1. low-density amorphous InGaZnO4 (5.53 g/cm³), O atom (neighbours Ga at 2.00 Å (which has 5 O), In at 2.11 Å (4 O), Zn at 2.14 Å (4 O), In at 2.26 Å (5 O); 2.76 Å from the defect) at an O vacancy (charge +2; the missing O was bonded to 2 In, 1 Ga and 1 Zn; nearest metals Ga at 2.0 Å, Zn at 2.0 Å, In at 2.2 Å, In at 2.7 Å and In at 2.8 Å): r²SCAN (remark: such values missed their lab check; a learned potential made the glass) ¹⁷O quadrupole coupling constant (C_Q) 2.60 MHz, η (EFG) 0.29